Crystal  Symmetry  lab value  Theory  Result
C11H11BrN2O2S  No. 2  -  r2SCAN+rVV10  elastic modulus c44 6.4 GPa; elastic modulus c55 4.6 GPa; elastic modulus c66 10.8 GPa; elastic modulus c14 -0.8 GPa; elastic modulus c15 0.3 GPa; elastic modulus c16 -7.6 GPa
GaAgLa2Te5  No. 36  -  r2SCAN+rVV10  B0 48 GPa
CuNiTi6  No. 139  -  r²SCAN  density of states at the Fermi level 0.78 per eV per atom
InCs3O3  No. 14  -  r2SCAN+rVV10  elastic modulus c11 52.6 GPa; elastic modulus c12 29.9 GPa; elastic modulus c13 35.5 GPa; elastic modulus c22 44.2 GPa; elastic modulus c23 21.4 GPa; elastic modulus c33 58.5 GPa
RbMnBrCl2  R-3m  -  r2SCAN+U+rVV10 shifted to the HSE06 gap  photon energy hν at the 1 per micron onset of direct absorption 5.11 eV; computed E_onset − Eg 0.00 eV; photon energy hν at the 10 per micron onset of direct absorption 5.29 eV; 589 nm absorption coefficient due to k-conserving transitions 0.00 per μm; photovoltaic efficiency limit of a 0.5 μm film from direct optical transitions 0.0 %
AlMnFe2  No. 123  -  r²SCAN  unscreened Drude ħω_p 3.80 eV; smallest principal Drude plasma energy ħω_p 3.38 eV; first (lowest) plasmon energy 18.52 eV; plasmonic quality factor −ε1/ε2 at 633 nm 0.21; solar absorptance αs (opaque) 39 %; luminous transmittance T_lum for a 10 nm thin film 22 %
KRb3Cs2Cl6  No. 12  -  r2SCAN+rVV10  m*_DOS (electrons) 0.43 m_0; effective density of states in the conduction band at room temperature 7e+18 per cm³; energy separation between the two lowest conduction bands 0.64 eV; hole effective mass 6.3 m_0; mdh* 14 m_0; valence band effective density of states Nv at room temperature 1.3e+21 per cm³
Li2O2  Immm  Li2O2 (P63/mmc): density = 2.297 g/cm³  r²SCAN  ΔE_hull 51 meV/atom; cohesion energy 3.69 eV per atom; density 2.26 g/cm3
TcHg2NaO4  No. 119  -  HSE  computed smallest direct band-gap energy Eg,dir 2.02 eV; computed Eg^SOC 2.03 eV; computed lowest direct bandgap including spin-orbit interaction 2.04 eV
Ag3K4F10  No. 139  -  r²SCAN  magnetic polarization J 0.028 T; spin polarisation P(EF) -9 %
In5Au2Sc4  No. 10  -  r²SCAN  hyperbolic bandwidth 0.00 eV; absorptive part ε2 of the interband dielectric function averaged from 800 to 2500 nm 41
GaCa2SrO  No. 123  -  r²SCAN  Bader volume averaged over Sr sites 19.9 Å^3; Bader volume averaged over Ca sites 15.5 Å^3; Bader volume averaged over Ga sites 50.2 Å^3; Bader volume averaged over O sites 16.4 Å^3
TbCoGa5  P4/mmm  -  r²SCAN  density of states at the Fermi level 0.26 per eV per atom
CdAgLa  No. 187  -  r²SCAN  ρλ along the worst axis 19.8 ×10⁻¹⁶ Ω m²
C8H32N4O16P4  No. 2  -  r2SCAN+rVV10  elastic modulus c44 4.4 GPa; elastic modulus c55 11.5 GPa; elastic modulus c66 6.3 GPa; elastic modulus c14 -0.9 GPa; elastic modulus c15 -6.9 GPa; elastic modulus c16 4.4 GPa
Zn6V  No. 225  -  r²SCAN  ε2 at 3 eV excluding the intraband (Drude) term 27; ε2 at 5 eV excluding the intraband (Drude) term 5.1